With hybrid DFT (HSE06), we obtain for interstitial H near the interface of amorphous Al2O3 on amorphous InGa3Zn2O8 (5.5 Å into the amorphous InGa3Zn2O8 from interface 2, bonded to 1 O at charge +1, bonded to 2 Ga at charge -1) (remark: one site in one model; a metastable level; this method missed its lab check; includes rebonding) a vertical trap level E_T − E_V(a-InGa3Zn2O8) for charge 0 → -1 of 3.60 eV, a lattice relaxation energy following the vertical 0 → -1 transition of 2.04 eV, a vertical trap level E_T − E_V(a-InGa3Zn2O8) for charge -1 → 0 of 0.25 eV, a lattice relaxation energy following the vertical -1 → 0 transition of 1.31 eV and a mass-weighted distortion ΔQ (0/-1) of 12.3 amu^½ Å. Calculations on oxygen vacancy near the a-HfO2/a-InGa3Zn2O8 interface (site in the amorphous InGa3Zn2O8 film, 4.0 Å off interface 2, bonds to 1 gallium and 3 indium) with hybrid DFT (HSE06) (remark: one site in one model; one charge is only metastable; the glass itself may hold the carrier; the defect moves or rebonds away from this site; includes a wider rearrangement of the stack; not converged with the cell's size; a lower structure may be missing; this method missed its lab check; includes rebonding) yield a vertical trap level E_T − E_V(a-InGa3Zn2O8) for charge +1 → +2 of 1.87 eV and a mass-weighted distortion ΔQ (+2/+1) of 36.3 amu^½ Å.